compound  symmetry  case  method  result
C9H5N  P-1  P = 2 GPa  r²SCAN+D3(BJ)  longest C bond length in the first coordination shell 1.406 Å; ΔV/V -12.32 %
Sc4NiPt3Cu4Sn4  P-43m  +3% biaxial (001) strain at constant perpendicular cell length  PET-OMat-S (machine-learned potential)  E(ε) − E(0) 21.33 meV atom⁻¹; avg. in-plane stress (+ = tension) 6.236 GPa
perovskite-type ScRh3B  -  -  v2-sregTM  near-Fermi-level density of states (DOS, window half-width ≈ 0.2 eV) 0.642 states/eV per atom
Hf3TiO8  Pm-3m  -  DD-PBE0  calculated min. direct gap 2.947 eV